[LAK on r2SCAN geometries] amorphous InGaZnO4, O atom (bonded to 1 In and 2 Ga; to 3 Ga without the defect; 2.56 Å from the defect) at interstitial H (charge -1; as H on metal; nearest metals Ga at 1.5 Å, Zn at 2.3 Å, Ga at 2.5 Å, Ga at 2.9 Å and Zn at 3.0 Å) (remark: such values missed their lab check; a learned potential made the glass; the structure isn't a minimum in HSE06; usually not the lowest form at this charge): quadrupole coupling C_Q of ¹⁷O = 5.16 MHz
[HSE06 on r2SCAN geometries] a-In–Ga–Zn–O with cation ratio In:Ga:Zn = 1:3:6, O atom (bonded to 1 In, 1 Ga and 1 Zn; 2.72 Å from the defect) at interstitial H (charge -1; as H on metal; nearest metals Ga at 1.6 Å, Zn at 2.0 Å, Zn at 2.1 Å, Zn at 3.2 Å and Zn at 3.3 Å) (remark: such values missed their lab check; a learned potential made the glass; usually not the lowest form at this charge): quadrupole coupling C_Q of ¹⁷O = 4.16 MHz
[r2SCAN] a-In–Ga–Zn–O with cation ratio In:Ga:Zn = 3:1:2, O atom (bonded to 3 In and 1 Zn; 2.92 Å from the defect) at an O vacancy (charge 0; the missing O was bonded to 2 In and 2 Zn; nearest metals Zn at 1.7 Å, In at 2.0 Å, Zn at 2.3 Å, In at 2.5 Å and In at 3.2 Å) (remark: such values missed their lab check; a learned potential made the glass; it may ionize in a larger cell): quadrupole coupling C_Q of ¹⁷O = -2.16 MHz, field-gradient asymmetry η = 0.69
[LAK on r2SCAN geometries] a-In–Ga–Zn–O with cation ratio In:Ga:Zn = 5:1:3, O atom (bonded to 2 In and 2 Zn at 1.92 to 2.61 Å), defect-free, quenched sample 3 (remark: such values missed their lab check; a learned potential made the glass): quadrupole coupling C_Q of ¹⁷O = 1.79 MHz
[r2SCAN] a-In–Ga–Zn–O with cation ratio In:Ga:Zn = 2:1:2, O atom (bonded to 1 In and 3 Zn at 1.95 to 2.10 Å), defect-free, quenched sample 4 (remark: such values missed their lab check; a learned potential made the glass): quadrupole coupling C_Q of ¹⁷O = -2.04 MHz, field-gradient asymmetry η = 0.82
[HSE06 on r2SCAN geometries] In₂O₃ in the amorphous state, O atom (neighbours In at 2.15 Å (which has 5 O), In at 2.16 Å (4 O), In at 2.23 Å (5 O), In at 2.30 Å (7 O); 2.69 Å from the defect) at an O vacancy holding two H (charge 0; as two H on metals; the missing O was bonded to 4 In; nearest metals In at 2.1 Å, In at 2.4 Å, In at 2.7 Å, In at 2.8 Å and In at 3.5 Å) (remark: such values missed their lab check; a learned potential made the glass; includes a lasting rearrangement of the glass): quadrupole coupling C_Q of ¹⁷O = -2.82 MHz, field-gradient asymmetry η = 0.74
[LAK on r2SCAN geometries] a-In-Zn-O (cation ratio In:Zn = 2:1), O atom (bonded to 3 In and 1 Zn; 3.28 Å from the defect) at an O vacancy (charge 0; the missing O was bonded to 3 In and 1 Zn; nearest metals In at 1.7 Å, Zn at 1.8 Å, In at 2.2 Å, In at 3.0 Å and In at 3.3 Å) (remark: such values missed their lab check; a learned potential made the glass; it may ionize in a larger cell): quadrupole coupling C_Q of ¹⁷O = -2.47 MHz
[HSE06 on r2SCAN geometries] a-In-Ga-O (cation ratio In:Ga = 3:1), O atom (bonded to 2 In and 1 Ga; 3.21 Å from the defect) at an O vacancy (charge +2; the missing O was bonded to 3 In and 1 Ga; nearest metals In at 2.4 Å, In at 2.4 Å, In at 2.7 Å, Ga at 3.0 Å and Ga at 3.5 Å) (remark: such values missed their lab check; a learned potential made the glass; includes a lasting rearrangement of the glass): quadrupole coupling C_Q of ¹⁷O = 5.45 MHz
[r2SCAN] a-Ga-Zn-O (cation ratio Ga:Zn = 5:1), O atom (bonded to 3 Ga; 2.85 Å from the defect) at an O vacancy holding two H (charge +2; as one H on metal and a hydroxyl; the missing O was bonded to 3 Ga; nearest metals Ga at 1.8 Å, Ga at 1.9 Å, Ga at 2.2 Å, Ga at 3.4 Å and Ga at 3.7 Å) (remark: such values missed their lab check; a learned potential made the glass): quadrupole coupling C_Q of ¹⁷O = 4.88 MHz, field-gradient asymmetry η = 0.45
[LAK on r2SCAN geometries] a-In–Ga–Zn–O with cation ratio In:Ga:Zn = 2:1:1, O atom (bonded to 2 In and 1 Ga; 3.74 Å from the defect) at interstitial H (charge -1; as H on metal; nearest metals In at 1.8 Å, In at 1.9 Å, Ga at 2.8 Å, In at 3.4 Å and Ga at 3.5 Å) (remark: such values missed their lab check; a learned potential made the glass; usually not the lowest form at this charge): quadrupole coupling C_Q of ¹⁷O = 4.06 MHz
[LAK on r2SCAN geometries] Ga₂O₃ in the amorphous state, O atom (bonded to 3 Ga at 1.82 to 1.87 Å), defect-free, quenched sample 2 (remark: such values missed their lab check; a learned potential made the glass): quadrupole coupling C_Q of ¹⁷O = 4.96 MHz
[LAK on r2SCAN geometries] a-In–Ga–Zn–O with cation ratio In:Ga:Zn = 2:3:1, O atom (bonded to 1 In, 2 Ga and 1 Zn; 3.48 Å from the defect) at an O vacancy holding two H (charge 0; as two H on metals; the missing O was bonded to 2 In, 1 Ga and 1 Zn; nearest metals In at 1.8 Å, Ga at 2.1 Å, Zn at 2.4 Å, In at 2.4 Å and In at 3.4 Å) (remark: such values missed their lab check; a learned potential made the glass): quadrupole coupling C_Q of ¹⁷O = 3.90 MHz
[LAK on r2SCAN geometries] a-Ga-Zn-O (cation ratio Ga:Zn = 1:5), O atom (bonded to 4 Zn; 2.81 Å from the defect) at an O vacancy holding one H (charge +1; as H on metal; the missing O was bonded to 4 Zn; nearest metals Zn at 1.7 Å, Zn at 2.1 Å, Zn at 2.7 Å, Zn at 2.7 Å and Ga at 3.2 Å) (remark: such values missed their lab check; a learned potential made the glass): quadrupole coupling C_Q of ¹⁷O = 4.55 MHz
[r2SCAN] a-In–Ga–Zn–O with cation ratio In:Ga:Zn = 1:2:1, O atom (bonded to 1 In, 1 Ga and 1 Zn; 3.70 Å from the defect) at an O vacancy (charge 0; the missing O was bonded to 3 In; nearest metals In at 1.8 Å, In at 2.0 Å, In at 2.6 Å, Ga at 3.4 Å and Ga at 4.0 Å) (remark: such values missed their lab check; a learned potential made the glass; includes a lasting rearrangement of the glass): quadrupole coupling C_Q of ¹⁷O = 4.90 MHz, field-gradient asymmetry η = 0.43
[r2SCAN] a-In–Ga–Zn–O with cation ratio In:Ga:Zn = 1:3:2, O atom (bonded to 1 In, 1 Ga and 1 Zn; 3.51 Å from the defect) at interstitial H (charge -1; as H on metal; nearest metals Ga at 1.5 Å, Zn at 2.5 Å, In at 2.5 Å, Ga at 3.0 Å and Zn at 3.4 Å) (remark: such values missed their lab check; a learned potential made the glass; usually not the lowest form at this charge): quadrupole coupling C_Q of ¹⁷O = 4.73 MHz, field-gradient asymmetry η = 0.20
[HSE06 on r2SCAN geometries] amorphous In-Zn oxide (In:Zn = 1:5), O atom (bonded to 1 In and 3 Zn at 1.97 to 2.06 Å), defect-free, quenched sample 1 (remark: such values missed their lab check; a learned potential made the glass; the sign means little, as η is near 1): quadrupole coupling C_Q of ¹⁷O = -2.42 MHz